Calculated properties

orthorhombic Ru2TbCP [#63] by r2SCAN meta-GGA -> interband contribution to ε_2 at 0.5 eV 38, interband contribution to ε_2 at 0.75 eV 28, interband contribution to ε_2 at 1 eV 30, interband contribution to ε_2 at 1.25 eV 28, interband contribution to ε_2 at 1.5 eV 25, interband contribution to ε_2 at 2 eV 18